Computed values

| compound | symmetry | system | theory | result |
|---|---|---|---|---|
| Mg2Cd3S3Te2 (11-20) surface | R3m | 4.3 Å slab | sX-LDA | calculated smallest direct gap 2.964 eV |
| TiMoSe2Te2 | P3m1 | I(Te) center (next to 3 Mo), x_I = 25% | r2SCAN+rVV10 | lattice constant a 3.524 Å; lattice constant c 13.48 Å; mean distance from the doped site to its 3 nearest neighbours 2.828 Å; change in volume per atom 0.371 % |